{"formula": "surface reaction NO(ads) → N(ads) + O(ads) on Pt(111)", "xc": "rev-vdW-DF2", "remark": "not checked against measurements", "energy change of the surface reaction, each species adsorbed on its own [eV]": -0.07}
{"formula": "amorphous SiO2 surface with 4.1 OH groups per square nanometer", "case": "reaction O-H* + (O)2Ta(NMe2)3* → (O)3Ta(NMe2)2* + HNMe2 (later ligand exchange; following O-H* + Ta(NMe2)5 → O-Ta(NMe2)4* + HNMe2 and then O-H* + O-Ta(NMe2)4* → (O)2Ta(NMe2)3* + HNMe2; the grafted Ta is bonded to two O of the surface), 1.45 nm² supercell", "xc": "HSE06-D3(BJ)//r2SCAN+rVV10", "remark": "not checked against measurements; one patch of a glass that a learned potential made", "ΔE_rxn (to separated products) [eV]": 0.53, "ΔE_rxn to the adsorbed products, prior to product desorption [eV]": -0.16, "energy cost of releasing the product molecule from the surface into the gas phase [eV]": 0.69}
{"formula": "N2O* → NO* + N* on Ir(111) with 2.5 nm⁻² of preadsorbed N,N'-dimethylacetamidinate", "case": "1.61 nm² cell, Me-amd: N,N'-dimethylacetamidinate", "xc": "optB88-vdW//rev-vdW-DF2", "remark": "not checked against measurements", "energy change of the surface reaction, each species adsorbed on its own [eV]": -1.00}
{"formula": "TiSi2O6 with an amorphous structure", "case": "reaction Ti-O + NH3 → Ti-NH2 + H-O of one molecule with one Ti-O bond, for one representative 1.79 Å Ti–O bond, attacked Ti coordinated by 5 O, leaving O by 2 Ti, Ti–O–Ti angle 120°", "xc": "r2SCAN on r2SCAN+rVV10 geometries", "remark": "the same calculation in r2SCAN+rVV10 missed its lab check on reaction energies; a learned potential made the glass; other bonds change too; the search is unsure in glasses with a metal; the attacked bond doesn't fully break", "Δ_rE relative to the infinitely separated molecule and glass, negative if exoergic [eV]": 0.66}
{"formula": "Sc2O3 with an amorphous structure", "case": "reaction Sc-O + HF → Sc-F + H-O of one molecule with one Sc-O bond, mean from a sample of 3 typical bonds", "xc": "r2SCAN+rVV10", "remark": "this method missed its lab check on reaction energies; a learned potential made the glass; the search is unsure in glasses with a metal; many such bonds gave no path; at some sites the attacked bond doesn't fully break; at some sites it includes a lasting rearrangement of the glass", "Δ_rE relative to the infinitely separated molecule and glass, negative if exoergic [eV]": -0.37}
{"formula": "reaction cyclo[CH2CH2CH2CHCHCH]* → chd* + H* on Mo/Si-terminated tetragonal MoSi2(110)", "case": "chd: 1,3-cyclohexadiene", "xc": "optB88-vdW//rev-vdW-DF2", "remark": "not checked against measurements", "energy change of the surface reaction, each species adsorbed on its own [eV]": -0.08}
{"formula": "clean Ge(001)-(2×1)", "case": "reaction AsH3(g) → AsH2* + H* (dissociative adsorption; AsH2 goes to the Ge atom and H to the P atom) at the two atoms of one dimer (bare Ge and bare P), 2.56 nm² surface cell", "xc": "HSE06-D3(BJ)//r2SCAN+rVV10", "remark": "not checked against measurements; its electronic state is in doubt", "reaction energy relative to the separated reactants [eV]": -1.66}
{"formula": "reaction Ti(N(CH3)2)3(Cp)* + H* → Ti(N(CH3)2)2(Cp)* + HN(CH3)2* on Si/Ti-terminated C54-TiSi2(131) (axes a < b < c)", "xc": "RPBE//rev-vdW-DF2", "remark": "this method puts whole depositions too far uphill; an adsorbate's ring lies on the surface, and has nearly left its metal", "energy change of the surface reaction, each species adsorbed on its own [eV]": -2.32}